Formula; Space group; experiment; Method; Result
Zr3W2Si3; P63/mcm; -; PET-OMat-S (machine-learned potential); "isotropic shear modulus μ (Hill approximation) 88.24 GPa; E_VRH 225.5 GPa; C11 306.4 GPa; C12 132.1 GPa; C13 65.04 GPa; C33 384.1 GPa"
Y3AlO6; R3, rhombohedral; -; SevenNet-0 (machine-learned potential); "isotropic shear modulus μ (Hill approximation) 64.85 GPa; E_VRH 168.7 GPa; C11 268.8 GPa; C12 134.1 GPa; C13 87.21 GPa; C33 168.3 GPa"
ordered Sn0.5Si0.5O2; F-43m, cubic; -; PBEsol; "isotropic shear modulus μ (Hill approximation) 22.19 GPa; E_VRH 62.35 GPa; C11 124.3 GPa; C12 101.9 GPa; C44 34.97 GPa"
half-Heusler zirconium nickel stannide; -; shear modulus 85 GPa (half-Heusler, isotropic polycrystal, printed as c44, RUS), Young's modulus 241.1 GPa (half-Heusler, polycrystal, hot-pressed, nanoindentation); PBEsol; "isotropic shear modulus μ (Hill approximation) 79.58 GPa; E_VRH 199.4 GPa; C11 257.7 GPa; C12 72.95 GPa; C44 72.02 GPa"